Computed values

Calculations on Vac_Al^× (site 2 of 4) in ordered In0.2Al0.8Sb in Cm, monoclinic (30 atoms/cell) with PBE yield a maximum local spin moment of 0.093 Bohr magnetons.
Calculations on Bi_In^× in In2SbBi in P4mm, tetragonal (32-atom supercell, elemental reference states) with PET-MAD-S 1.6 (machine-learned potential) (remark: doubtful: it includes the strain energy of another functional's geometry) yield a defect formation enthalpy ΔHf of 0.47 eV.
With PBEsol, we obtain for Ga_Cd in CdS in I4/mmm, tetragonal (+3% biaxial strain in the (001) plane, 1/16 doping) a unit cell dimension a of 3.937 angstrom, a c of 5.260 angstrom, an average bond length at the dopant site (6 nearest neighbors) of 2.583 angstrom and a volume change per atom of -0.566 %.
With LDA, we obtain for a 2D sheet of ZrSSe in P3m1, trigonal (number of layers: 1) (remark: doubtful) an ionization potential (IP) of 5.95 eV.